DFT results

Compound & Space group & System & Theory & Remark & Result \\
\hline
the midpoint of the slip by 1/6[11-2] on (111) in a random fcc Al0.917Mg0.083 alloy & - & without segregation & RPBE on r2SCAN geometries & not checked against measurements & GSF energy 136 mJ/m² \\
amorphous SiO2 with a methylated surface, used as a model of SiOCH, having 2.8 Si-CH3 and 1.4 OH per square nanometer & - & reaction OH* + AcOH → OAc* + H2O (AcOH = acetic acid), 1.45 nm² supercell, gas pressure 10 Pa & transition-state theory on rev-vdW-DF2//r2SCAN+rVV10 & this method missed its lab check on sticking probabilities; a lower, reacted state exists; one patch of a glass that a learned potential made; the slab may have a lower form & log10(net TOF / s⁻¹) at 150 °C, without competing reactions -1.7; log10(net TOF / s⁻¹) at 250 °C, without competing reactions -1.6; log10(net TOF / s⁻¹) at 350 °C, without competing reactions -1.5; log10(net TOF / s⁻¹) at 450 °C, without competing reactions -1.5 \\
bare Cu(111) & - & Cl atom (bonded to 3 Cu of the surface) of reacted ClF (split into F (on Cu) and Cl (on Cu)), coverage 1.14 per nm² & r2SCAN ΔSCF on r2SCAN+rVV10 geometries & not checked against measurements; other products may be lower & Cl 2p3/2 binding energy shift relative to Cl bonded to F in gas-phase ClF (work function of the adsorbate-free surface added) -6.21 eV; ΔBE_initial(Cl 2p3/2) vs. Cl bonded to F in ClF(g), with Φ of the adsorbate-free surface added -1.79 eV; final-state contribution to the Cl 2p3/2 core-level shift relative to Cl bonded to F in gas-phase ClF, with the work function of the adsorbate-free surface added -4.42 eV \\
tetragonal (P42/nmc) Hf0.25Zr0.75O2 & - & stress-free, one quasi-random Zr24Hf8O64 cell & GGA-PBEsol & the same calculation in r2SCAN+rVV10 missed its lab check & energy relative to the polar orthorhombic Pca2_1 phase 38.2 meV per formula unit \\
transition state for the gas-phase ligand-exchange reaction Ni(CH2CHCH2)2 + SiH2Cl2 → Ni(CH2CHCH2)Cl + SiH2ClCH2CHCH2 & - & on the singlet potential energy surface & ωB97X-D3(BJ) & - & magnitude of the imaginary vibrational frequency 50 cm-1; Ni–Si bond length (additional bond between the reactants) 2.29 Å; Mayer bond order for the additional inter-reactant Ni-Si bond 0.55; Hirshfeld group charge Q of the atoms originating from the first reactant 0.32 e \\
silicon dangling bond with three silicon back bonds near the interface of Hf0.5Zr0.5O2 on SiO2/Si(001) & - & 0.6 Å deep in Si, interface 1, top SiO2/Si(001) interface & TASK & one site in one model; the same calculation in HSE06 failed its lab check & energy of the 0/-1 charge transition level above the valence-band maximum of silicon 0.51 eV \\
monoclinic hafnium oxide & P21/c, monoclinic & W_Hf, charge -2, spin 1, about C1 symmetry, nucleus: Hf with 7 O at 2.04 to 2.25 Å, 3.45 Å from the atom with the most spin & DD-PBE0 on HSE06 geometries & hardly checked against measurements for such a metal; this charge is never the stable one; the isotropic part lacks core polarization & A_iso(¹⁷⁷Hf) 13.0 MHz; axial hyperfine constant b of hafnium-177 with A∥ = a + 2b 0.28 MHz \\
amorphous In-Ga-Zn oxide (In:Ga:Zn = 1:1:2) & - & O atom (neighbours Ga at 1.83 Å (which has 3 O), Zn at 2.01 Å (4 O), In at 2.23 Å (6 O), Zn at 2.50 Å (5 O); 2.92 Å from the defect) at an O vacancy (charge +1; the missing O was bonded to 1 Ga and 2 Zn; nearest metals Ga at 1.9 Å, Zn at 2.1 Å, Zn at 2.5 Å, Zn at 3.2 Å and Ga at 3.3 Å) & LAK on r2SCAN geometries & not checked against measurements; a learned potential made the glass; this form is never the stable one in HSE06 & contact hyperfine parameter for O-17 -41.2 MHz; ¹⁷O hyperfine tensor eigenvalue closest to zero -31.2 MHz; ¹⁷O hyperfine principal value (intermediate in magnitude) -31.3 MHz; largest-magnitude ¹⁷O A-tensor principal component -61.0 MHz \\
a free-standing (11-20) film of 6 cation layers cut from α (corundum, R-3c) Al2O3 & - & indexed on a 4.8 × 4.8 × 13.0 Å cell, with 2 HCl taken up on each face per 36 Å² cell & r2SCAN+rVV10 & not checked against measurements; sensitive to the arrangement of H; the k-mesh can miss a band edge & electron affinity from the bulk CBM, averaged over both surfaces 1.69 eV \\
a single Mo adatom at a close-packed step of Ir(100) & - & - & transition-state theory on PBEsol with r2SCAN+rVV10's prefactor & the same calculation in r2SCAN+rVV10 missed its lab check on barriers & step-edge diffusion hop rate per path along the lower side of the step at 25 °C 1e-07 s⁻¹; step-edge diffusion hop rate per path along the lower side of the step at 100 °C 0.0010 s⁻¹; step-edge diffusion hop rate per path along the lower side of the step at 250 °C 35 s⁻¹; step-edge diffusion hop rate per path along the lower side of the step at 400 °C 12000 s⁻¹ \\
the reaction SiHF3* → SiF3* + H* on Si-terminated Mo3Si(110) & - & - & optB88-vdW//rev-vdW-DF2 & not checked against measurements & reaction energy for separately adsorbed reactants and products -0.02 eV \\
non-crystalline InGaZnO4 & - & metal with a share of the trapped electrons at interstitial H (charge -1; with two electrons trapped on metals) & HSE06 on r2SCAN geometries & such values missed their lab check, which had only other elements; a learned potential made the glass; some sites may ionize in a larger cell; some sites aren't minima in HSE06; most sites include a lasting rearrangement of the glass; most sites are probably less stable than at charge +1 & average magnitude of C_Q = e²qQ/h for ¹¹⁵In over the 32 sites with In–O coordination number 4 287 MHz; average magnitude of C_Q = e²qQ/h for ¹¹⁵In over the 14 sites with In–O coordination number 5 223 MHz \\
Mo (110), bare & - & reaction [S]* + Mo(CO)6 → [S]Mo(CO)5* + CO at a full inhibitor layer of hexanethiol (bound by HexSH → C6H13* + S* + ½ H2; 2.6 per nm²), 1.54 nm² of surface per supercell & rev-vdW-DF2//r2SCAN+rVV10 & not checked against measurements & reaction energy before product desorption, relative to the separated reactants 0.51 eV \\
gas-phase reaction Co(acac)(CO)2 → Co(acac)(CO) + CO & - & acac: acetylacetonato & PBE0-D3(BJ) & this method missed its lab check; a ground state's spin is unsure & reaction enthalpy for bond cleavage at 298 K 91.0 kJ mol⁻¹; reaction entropy at 298 K and 1 bar 141 J/(mol K) \\
wurtzite aluminum nitride & - & (C_N + Va_N) complex, charge +1, spin 1/2, about Cs symmetry, nucleus: Al with 3 N at 1.83 to 1.85 Å, with the most spin, mean of 2 alike & DD-PBE0 on HSE06 geometries & the isotropic part lacks core polarization & a_iso(²⁷Al) 53.5 MHz; ²⁷Al anisotropic hyperfine constant b (A∥ = a + 2b) 12.3 MHz \\
Hf in place of one Si atom 0.6 Å below the Ni-terminated δ-Ni2Si(100) surface & - & axes b < a < c & RPBE on rescaled rev-vdW-DF2 geometries & the same calculation in rev-vdW-DF2 missed its lab check on pure metals; the clean slab may be magnetic & Hf_Si defect formation energy with chemical potentials from solid Hf and solid Si 1.03 eV \\
H-terminated Si(110) (one H per surface Si atom) & - & etch step (*Si)(*SiH)2SiH + HCl(g) → (*Si)(*SiH)2SiCl + H2(g) (HCl replacing H), simulation box with 1.25 nm² in-plane area & RPBE//r2SCAN+rVV10 & not checked against measurements; includes a rearrangement after desorption & E_des of the gaseous product -0.99 eV \\
single Ti adatom on a 1.5% biaxially compressed Ti(0001) surface & - & - & transition-state theory on RPBE with PBEsol's prefactor & not checked against measurements & hop frequency per pathway in the easiest direction at 25 °C 1.6e+10 s⁻¹; hop frequency per pathway in the easiest direction at 100 °C 3.4e+10 s⁻¹ \\
bare W(110) versus amorphous HfO2 with 6.7 OH per nm² & - & initial uptake of tetrakis(dimethylamido)hafnium after the inhibitor benzaldehyde (100 Pa; a layer with a one-molecule gap in each cell wherever it stays), precursor at 10 Pa & transition-state theory on rev-vdW-DF2//r2SCAN+rVV10 (no better than guessing on published processes) & this method missed its lab check on sticking probabilities; first steps on ideal surfaces, not a film's selectivity; one patch of a glass that a learned potential made; this approach missed its lab check on selectivity; uptake on W(110) may be too high & decadic logarithm of the uptake rate ratio r(W(110))/r(HfO2) at 150 °C 0.0; decadic logarithm of the uptake rate ratio r(W(110))/r(HfO2) at 250 °C 0.0; decadic logarithm of the uptake rate ratio r(W(110))/r(HfO2) at 350 °C -0.1 \\
an O vacancy in amorphous Ga-Zn oxide (Ga:Zn = 5:1) & - & 174-atom sample no. 4, Fermi level at the conduction band minimum, against ½O2 & HSE06 (relaxed in HSE06) & a learned potential made the glass; not checked against measurements & ΔEf(min) + ΔEm(long-range) for charge state +2 5.36 eV \\
a shorted capacitor of tetragonal (P4mm) PbTiO3 (001) between Pd(001) electrodes & - & 17 cation planes thick, ending in PbO, fcc Pd strained to fit the film, abrupt single-domain model & r2SCAN+rVV10 & not checked against measurements & out-of-plane polarization of the mid-film structure, evaluated at zero field 81.8 μC/cm2; electric displacement field at the center of the film 80.4 μC/cm2; εzz at the film center (relative to bulk at the same in-plane lattice) -1.2 %; bulk value of the average out-of-plane cation–anion polar shift 0.41 Å \\
clean InN(11-20) & - & reaction Be (adatom) + In (top layer) → Be (top layer) + In (adatom) (an adatom's exchange into the top layer), 1.40 nm² cell & RPBE//r2SCAN+rVV10 & not checked against measurements & reaction energy -2.01 eV; ΔE to the best-site product found -2.30 eV \\
nickel monoaluminide & Pm-3m, cubic & [1-11] step on the (110) surface, mean for Ni atoms coordinated by 10 atoms within 2.98 Å, non-reconstructed (5 4 -1) vicinal with single-height steps separating terraces of width 10.5 Å & GGA-PBEsol & - & displacement Δz from the ideal bulk site along the outward normal of the vicinal surface -0.12 Å; mean bond-length relaxation (d − d_bulk)/d_bulk -1.8 %; mean energy of the filled d states (EF set to zero) -1.99 eV \\
gas-phase reaction cyclo[CH(CH3)CH2CH2CH2CH2] → cyclo[C(CH3)CH2CH2CH2CH2] + H & - & - & a collision-limit estimate on r2SCAN-D4//PBE0-D3(BJ) with Lindemann falloff & not checked against measurements & log10 of the upper-bound first-order rate constant (s⁻¹) at 300 °C under 100 Pa of N2 -15.7 \\
amorphous Si3N4 slab terminated by NH2 (4.3 nm⁻²) and NH (4.3 nm⁻²) & - & C atom (bonded to 3 H and N; one of 6 alike) of intact adsorbed ZrCp(NMe2)3, 0.86 nm⁻² coverage & r2SCAN ΔSCF on r2SCAN+rVV10 geometries & not checked against measurements; one small patch, and a learned potential made the glass; the surface is metastable, as it has a lower form; partly dissociated, with a bond stretched by over 18%; a bond of the surface opens & C 1s core-level shift (CLS) referenced to C with 3 H and one N as bonded neighbors in an isolated ZrCp(NMe2)3 molecule -0.72 eV; initial-state part of the C 1s shift (relative to C bonded to 3 H and N in gaseous ZrCp(NMe2)3) 0.09 eV; final-state (screening) part of the C 1s shift (relative to C bonded to 3 H and N in gaseous ZrCp(NMe2)3) -0.81 eV \\
clean rutile TiO2(110) surface & - & etch step SOCl2(g) → Cl (on 1 Ti) + SOCl (on 1 O and 1 Ti) (SOCl2 breaking its S-Cl bond), periodic surface cell, 1.15 nm² in area & transition-state theory on ωB97M-V//r2SCAN+rVV10 & not checked against measurements; sensitive to the slab's thickness & log10(rate/s⁻¹) per free site, from the gas at 1 Torr and 600 °C 2.9; log10(k/s⁻¹) from the adsorbed state at 25 °C 3.7; log10(k/s⁻¹) from the adsorbed state at 250 °C 7.2; log10(k/s⁻¹) from the adsorbed state at 600 °C 9.1 \\
CH3CHCH on the Si-terminated PtSi(011) surface (axes b < a < c) & - & - & rev-vdW-DF2 & this method missed its lab check & formation energy referenced to gas-phase CH4 and H2 2.00 eV \\
amorphous TiSi2O6 & - & reaction Ti-O + H2O → Ti-OH + H-O of one molecule with one Ti-O bond, at one 1.81 Å bond picked as typical, with the attacked Ti bonded to 4 O, and the leaving O to 1 Si and 1 Ti at an angle of 155° to the bond, in the product & r2SCAN+rVV10 & a learned potential made the glass; the attacked bond doesn't fully break & Bader effective charge of the Ti being attacked 2.33 e; Bader charge of the leaving oxygen -1.48 e; Bader charge of the oxygen from the molecule -1.22 e; Bader charge of the transferred hydrogen 0.69 e \\
gas-phase dissociative electron attachment e⁻ + MoCl(OEt) → Mo(OEt) + Cl⁻ & - & - & PBE0-D3(BJ)//ωB97X-D3(BJ) & not checked against measurements & thermochemical threshold at 0 K 0.78 eV \\
Al(acac)(CH3)* → Al(CH3)* + acac* on the Al/Co-terminated CoAl(110) surface & - & acac: acetylacetonate & harmonic transition-state theory on optB88-vdW//rev-vdW-DF2 & the same calculation in rev-vdW-DF2 missed its lab check on barriers; the program warned about an electronic state; the saddle has no imaginary mode on a rigid slab; DFT didn't follow the whole path & log₁₀ of the forward rate constant kf (s⁻¹) at 200 °C 4.1; log₁₀ of the forward rate constant kf (s⁻¹) at 300 °C 5.8; log₁₀ of the forward rate constant kf (s⁻¹) at 400 °C 7.0 \\
N on O's site with added H near the interface of amorphous SiO2 on amorphous InGaZnO4 (model 2) & - & 1.5 Å into the amorphous InGaZnO4 from interface 1 & HSE06 hybrid DFT & one site in one model; the passivant doesn't stay bonded at the defect; a nearby site is lower; a lower state of another sort isn't counted; includes a wider rearrangement of the stack; an unsure charge correction; its depth differs with its charge; this method missed its lab check & ε(+4/0) − E_VBM, a-InGaZnO4 1.48 eV \\
gas-phase reaction BH2(NHMe) → BH + MeNH2 & - & - & ωB97M-V//PBE0-D3(BJ) & not checked against measurements; the saddle lies below the separated products; the program warned about an electronic state & HTS − H_reactants at 298 K, single step 444.1 kJ mol⁻¹; Gibbs activation energy of the one-step reaction at 298 K and 1 bar 443 kJ mol⁻¹; Gibbs activation energy of the one-step reaction at 500 K and 1 bar 443 kJ mol⁻¹; Gibbs activation energy of the one-step reaction at 700 K and 1 bar 442 kJ mol⁻¹ \\